{"compound": "gas-phase insertion Pt(MeCp)(CH3)3 + SiHCl → Pt(SiHClCH3)(MeCp)(CH3)2", "method": "ωB97X-D3(BJ)", "q(Pt) (Hirshfeld, product) [e]": 0.40, "q(Si) (Hirshfeld, product) [e]": 0.23}